Computed values

Formula & Symmetry & System & Method & Formation energy [eV per atom] \\
\hline
RhO(OH) & R3m, No. 160 & no spin & r2SCAN & -1.0 \\
RbCoBr$_{3}$ (rubidium cobalt bromide) & P6$_{3}$/mmc, No. 194 & - & r2SCAN & -1.2 \\
Th(PO$_{4}$)Br & P2$_{1}$/c, No. 14 & - & r2SCAN+rVV10 & -3.0 \\
Tl$_{3}$InF$_{6}$ (thallium indium fluoride) & Fm$\bar{3}$m, No. 225 & - & HSE06 & -2.1 \\
Ti$_{3}$Cu$_{2}$P$_{4}$ (titanium copper phosphide) & P$\bar{3}$m1, No. 164 & - & r2SCAN & -0.9 \\
Ti4MoSiB2 & I4/mcm & - & r2SCAN & -0.8 \\
BaCoO$_{2}$ (barium cobalt oxide) & P3$_{1}$21, No. 152 & - & PBE & -1.7 \\
Th(SO$_{4}$)(TeO$_{3}$) & P2$_{1}$/c, No. 14 & - & r2SCAN & -2.2 \\